First-principles data

optB86b-vdW+U predicts that ReMnSr₂O₆ (#225) (remark: doubtful) has a density of states within about 0.2 eV of the Fermi energy of 0.403 states/eV per atom, a spin polarization near the Fermi level of -48.22 % and a maximum local spin moment of 4.404 μB. HSE gives TiVSi₄ (#22) (+3% biaxial strain in the (001) plane) a density of states within about 0.2 eV of the Fermi energy of 0.223 states/eV per atom. HSE predicts that PdSc₂Si₂ (#12) (remark: doubtful: the average over energy may be far from the value at the Fermi level itself, and can even change the other way) has a density of states within about 0.2 eV of the Fermi energy of 0.539 states/eV per atom. BEEF-vdW predicts that RbCo3O6 (C2/m) has a density of states within about 0.2 eV of the Fermi energy of 0.663 states/eV per atom, a spin polarization near the Fermi level of -92.21 % and a maximum local spin moment of 0.531 μB. DFT-LDA gives Ru₂LaSrGe₂ (#99) a density of states within about 0.2 eV of the Fermi energy of 0.731 states/eV per atom. WC gives VGe₂ (#139) a density of states within about 0.2 eV of the Fermi energy of 0.432 states/eV per atom and a mean magnitude of the group velocity on the Fermi surface of 4.801 10⁵ m/s. PBEsol+SOC predicts that VRu3 (Pm-3m) has a density of states within about 0.2 eV of the Fermi energy of 1.187 states/eV per atom. MS0 predicts that ZrSi₂ (#181) (on the lattice of TaSi2) has a density of states within about 0.2 eV of the Fermi energy of 0.400 states/eV per atom.